DFT results

According to DFT-r2SCAN, a Coᵢ center in cubic magnesium germanide has a V(host + one Co atom) − V(host) of -2.6 Å3 and a ΔM_tot of the cell on adding one Co atom of 2.51 μB.
At the DFT-r2SCAN level, interstitial Co in TaNb2B4 [Immm] shows a V(host + one Co atom) − V(host) of 19.0 Å3 and a ΔM_tot of the cell on adding one Co atom of 0.00 μB.
At the DFT-r2SCAN level, interstitial Co in ZnBeGe2N4 [I-4] shows a V(host + one Co atom) − V(host) of 16.9 Å3 and a ΔM_tot of the cell on adding one Co atom of 1 μB.
According to DFT-r2SCAN, a Coᵢ center in gadolinium orthogallate [Pnma] has a V(host + one Co atom) − V(host) of 21.4 Å3 and a ΔM_tot of the cell on adding one Co atom of 1 μB.
According to r2SCAN+rVV10, a Coᵢ center in Ga₂BiP [I4̄2d] has a V(host + one Co atom) − V(host) of 12.3 Å3 and a ΔM_tot of the cell on adding one Co atom of 1.13 μB.